Calculated properties

Calculations on silicon-doped tetragonal ZrO₂ (P42/nmc) at 12.5% cation substitution, dopants stacked in consecutive adjacent cation planes normal to the polar structure's c axis (Zr₂₈Si₄O₆₄ cell at its equilibrium lattice parameters) with r2SCAN+rVV10 (remark: this method missed its lab check; the monoclinic phase is strongly distorted) yield an E − E_mono of -93.3 meV per formula unit.

With r2SCAN+rVV10, we obtain for tetragonal (P42/nmc) HfO₂ with Si on 12.5% of the cation sites, the dopants occupying adjacent cation planes in turn, normal to the b axis of the polar phase (Hf₂₈Si₄O₆₄ cell at its equilibrium lattice parameters) (remark: this method missed its lab check; the monoclinic phase is strongly distorted) an E − E_mono of -10.1 meV per formula unit.

Calculations on Gd,Ce-codoped t-ZrO₂ (P42/nmc) with 12.5% Gd and 6.25% Ce on the cation sublattice and 3.12% of O sites vacant for charge compensation (fully relaxed Zr₂₆Gd₄Ce₂O₆₂ supercell, one special quasi-random structure) with r²SCAN (remark: the same calculation in r2SCAN+rVV10 missed its lab check; the tetragonal cell has distorted in this method) yield an E − E_mono of -27.7 meV per formula unit.

Calculations on Pbcn-phase Hf₀.₅Zr₀.₅O₂ with Si substituting 18.8% of the cations (fully relaxed Hf₁₃Zr₁₃Si₆O₆₄ supercell, one special quasi-random structure) with r²SCAN (remark: not checked against measurements; the monoclinic phase is strongly distorted) yield an E − E_mono of 48.8 meV per formula unit.

Calculations on Pbcn-phase HfO₂ with Ge substituting 18.8% of the cations (fully relaxed Hf₂₆Ge₆O₆₄ supercell, one special quasi-random structure) with r2SCAN+rVV10 (remark: not checked against measurements; the monoclinic phase is strongly distorted) yield an E − E_mono of 26.4 meV per formula unit.